Calculated properties

DFT-PBE run on RuVO4 [Cmmm], lattice fixed to that of RuNbO4 finished: average nearest-neighbor distance = 1.999 angstrom, average of the 6 shortest interatomic distances from the V site = 1.990 angstrom
DFT-PBEsol run on Li4TaIr3O8 [R-3m], lattice fixed to that of Li4TaCo3O8 finished: average nearest-neighbor distance = 2.021 angstrom, average of the 6 shortest interatomic distances from the Ir site = 2.127 angstrom
DFT-PBE run on K5AgS3 [P-62m], ε_biax = +1.5% in the (0001) plane, all other strains zero finished: average nearest-neighbor distance = 2.920 angstrom, shortest S nearest-neighbour distance = 2.543 angstrom, maximum distance from S to its first-shell neighbors = 2.543 angstrom
DFT-PBE run on Hf3Se5Te, 2D form, under an in-plane biaxial strain of +2.4% finished: average nearest-neighbor distance = 2.715 angstrom, thickness d from the bottommost to the topmost atom = 3.375 angstrom, shortest Hf nearest-neighbour distance = 2.682 angstrom, maximum distance from Hf to its first-shell neighbors = 2.932 angstrom
DFT (r2SCAN) run on SnCdS2, 2D form finished: average nearest-neighbor distance = 2.495 angstrom, thickness d from the bottommost to the topmost atom = 3.121 angstrom, lattice parameter along the a axis = 3.872 angstrom, cell length b = 11.08 angstrom, average of the 3 shortest interatomic distances from the S site = 2.554 angstrom
DFT-PBEsol run on Co4Hf4Si7 [I4/mmm], under uniaxial strain of +2% in the [001] direction, other dimensions fixed finished: average nearest-neighbor distance = 2.458 angstrom, shortest Hf nearest-neighbour distance = 2.682 angstrom, maximum distance from Hf to its first-shell neighbors = 3.505 angstrom
DFT-PBE run on LaAlRu [Imma], ε_biax = +2.25% in the (001) plane, all other strains zero finished: average nearest-neighbor distance = 2.771 angstrom, shortest La nearest-neighbour distance = 2.805 angstrom, maximum distance from La to its first-shell neighbors = 2.805 angstrom
DFT-PBE run on alpha-quartz SiO2 [P3221], +2.4% biaxial strain in the (10-10) plane, other dimensions held finished: average nearest-neighbor distance = 1.637 angstrom, shortest Si nearest-neighbour distance = 1.636 angstrom, maximum distance from Si to its first-shell neighbors = 1.641 angstrom
DFT-PBEsol run on PbSi2 [I4/mmm], lattice fixed to that of SnSi2 finished: average nearest-neighbor distance = 2.655 angstrom, average of the 14 shortest interatomic distances from the Pb site = 3.184 angstrom
DFT-PBE run on Cu2As2O7 [C2], ε_biax = +2% in the (100) plane, all other strains zero (remark: not the ground state) finished: average nearest-neighbor distance = 1.754 angstrom, shortest As nearest-neighbour distance = 1.688 angstrom, maximum distance from As to its first-shell neighbors = 1.769 angstrom
DFT-PBEsol run on CdSn3O4, 2D form finished: average nearest-neighbor distance = 2.201 angstrom, thickness d from the bottommost to the topmost atom = 2.246 angstrom, lattice parameter along the a axis = 5.547 angstrom, average of the 4 shortest interatomic distances from the Cd site = 2.177 angstrom
DFT-PBEsol run on Si6C5Ge [Cm], under uniaxial strain of +1.6% in the [001] direction, other dimensions fixed finished: average nearest-neighbor distance = 1.934 angstrom, shortest C nearest-neighbour distance = 1.890 angstrom, maximum distance from C to its first-shell neighbors = 2.035 angstrom
DFT-PBE run on Ti4Fe2O [C2/m], ε_biax = +1.5% in the (001) plane, all other strains zero (remark: doubtful) finished: average nearest-neighbor distance = 2.025 angstrom, shortest Fe nearest-neighbour distance = 1.943 angstrom, maximum distance from Fe to its first-shell neighbors = 1.943 angstrom
DFT (r2SCAN) run on NbSb2 [C2/m], ε_biax = +1.6% in the (010) plane, all other strains zero finished: average nearest-neighbor distance = 2.895 angstrom, shortest Sb nearest-neighbour distance = 2.862 angstrom, maximum distance from Sb to its first-shell neighbors = 3.075 angstrom
DFT-PBE run on Ti4TaGa4Al [C2/m], under uniaxial strain of +2% in the [001] direction, other dimensions fixed finished: average nearest-neighbor distance = 2.815 angstrom, shortest Ti nearest-neighbour distance = 2.809 angstrom, maximum distance from Ti to its first-shell neighbors = 2.911 angstrom
DFT-PBEsol run on Ga2S3 [R-3c], lattice fixed to that of In2S3 finished: average nearest-neighbor distance = 2.607 angstrom, average of the 6 shortest interatomic distances from the Ga site = 2.613 angstrom